* low-density amorphous InGaZnO4 (5.24 g/cm³), O atom (bonded to 2 Ga and 1 Zn; 3.87 Å from the defect) at an O vacancy holding one H (charge -1; as H on metal; the missing O was bonded to 2 In and 1 Zn; nearest metals In at 1.6 Å, In at 1.8 Å, Zn at 2.2 Å, Zn at 2.6 Å and In at 3.4 Å): r²SCAN (remark: not checked against measurements; a learned potential made the glass; metals trap two of the electrons, and in HSE06 such forms are almost never as stable as charge +1; without the cell's charged background, about 0.2 eV higher per unit of positive charge; with the core hole its sign may differ) O 1s BE shift (initial state only) vs. mean O BE of the defect-free film -0.48 eV, initial-state oxygen 1s core-electron binding energy minus that of the same atom without the defect 0.13 eV